P substituting for Ir at the Σ3 (112)[1-10] symmetric tilt grain boundary in IrAl with the CsCl structure, most favorable segregation site, 1 solute per 0.88 nm²; DFT (r2SCAN); shortest P-Ir distance from the solute 2.31 Å; shortest P-Al distance from the solute 2.58 Å; Bader charge of the P solute -1.08 e; Voronoi volume of the P solute 14.2 Å³
P at the Ir(111)‖3C-SiC(111) coincidence interface, SiC being Si-terminated, lowest-energy site, one solute atom per 0.77 nm², 4:3 surface unit cell match, twist angle 30°, SiC strain 1.9% and 1.9%; DFT (r2SCAN) (remark: an idealized interface, with no sites tried inside the SiC); shortest P-Ir distance from the solute 2.43 Å; shortest P-C distance from the solute 3.23 Å; shortest P-Si distance from the solute 3.26 Å; Bader charge of the P solute 0.18 e; Hirshfeld magnetic moment of the P solute 0.00 μB; Voronoi volume of the P solute 14.1 Å³